First-principles data

(2×2)-O_hcp/Ru(0001) at θ_O = 0.25, Cl atom (bonded to 3 Ru of the surface) of reacted WOCl4 (split into Cl3OW (on O and Ru) and Cl (on Ru)), adsorbed at a surface density of 0.99 × 10¹⁴ per cm²
functional: r²SCAN+rVV10
remark: other products may be lower
shortest bond length Cl-Ru (to the surface): 2.46 Å
longest bond length Cl-Ru (to the surface): 2.51 Å
height above the adsorbate-free surface's top heavy atom: 0.8 Å

bare RuAl(110) surface, Cl atom (bonded to 2 Ru and Al of the surface) of reacted SiMe3Cl (split into C2H6Si (on Ru), CH3 (on Ru) and Cl (on Al and Ru)), adsorbed at a surface density of 1.00 × 10¹⁴ per cm²
functional: r²SCAN+rVV10
remark: other products may be lower
shortest bond length Cl-Ru (to the surface): 2.46 Å
longest bond length Cl-Ru (to the surface): 2.49 Å
bond length Cl-Al (to the surface): 2.47 Å
height above the adsorbate-free surface's top heavy atom: 2.0 Å